Calculated properties

compound, space group, theory, ωp [eV], rms Fermi velocity ⟨v_F²⟩^(1/2) [×10⁵ m/s], bulk resistivity × electron mean free path [×10⁻¹⁶ Ω m²], lowest plasma frequency ωp [eV], maximum Drude plasma frequency [eV], figure of merit ρλ along the optimal transport axis [×10⁻¹⁶ Ω m²]
MgRu3Sc4, P4/mmm, DFT-r2SCAN, 3.77, 4.38, 16.5, 3.29, 4.58, 11.8
AuInZr2, P4/mmm, DFT-r2SCAN, 4.62, 4.81, 12.1, 3.63, 5.05, 9.83
CuTi2V, P4/mmm, DFT-r2SCAN, 2.46, 2.29, 20.4, 2.38, 2.50, 19.3
Au2La4Pt5, P2/m, DFT-r2SCAN, 3.34, 4.90, 23.2, 3.19, 3.59, 19.6
BiGe2Pd7, I4/mmm, DFT-r2SCAN, 4.76, 6.17, 14.2, 4.35, 4.95, 13.2
Nb2FeSi3, P63/mmc, DFT-r2SCAN, 2.75, 3.46, 24.5, 2.55, 3.11, 18.0
Ni3Ga, I4/mmm, DFT-r2SCAN, 5.07, 2.70, 8.09, 4.52, 6.01, 6.59
Rh3ScZr2, P4/mmm, DFT-r2SCAN, 5.53, 4.98, 8.46, 5.40, 5.78, 8.31